DFT results

Task: estimate the MS-PBEl result for tetragonal CdSnS2 (P4/mmm).
Answer: theoretical E_gap 0.00 eV

Task: estimate the DFT (PBEsol) result for triclinic CaAuF5 (P-1) (+1% biaxial strain in the (001) plane, other dimensions held).
Answer: theoretical minimum direct band gap 2.525 eV

Q: What does r2SCAN-L give for cubic ordered W0.625Mo0.375 (Im-3m)?
A: The volume is 16.0 A^3/atom.

Task: estimate the r2SCAN+SOC result for hexagonal Ti4AgSiN2 (P-6m2).
Answer: mean density of states in a window of roughly ±0.2 eV centred on EF 0.423 states/eV per atom